LiAgAl2Se4 (I-42m), neutral Ag-on-Al antisite, 40-atom cell; r²SCAN; average outward relaxation of the first-neighbor shell around the defect 0.212 Å; max. displacement of host atoms 0.216 Å
(110)-oriented Fe5Pt2Pd2Ni surface (P4mm), 3.7 Å film; GGA-PBEsol; density of states within about 0.2 eV of the Fermi energy 1.045 states/eV per atom; degree of spin polarisation around EF -64.18 %; max. atomic spin moment ms 3.107 μB
CoNiRu2Cu3 (Imm2); r²SCAN; calculated electronic band gap 0.00 eV
(110)-oriented Sc5RhIn4 surface (P4/mmm), 8.9 Å film; GGA-PBEsol; WF 3.85 eV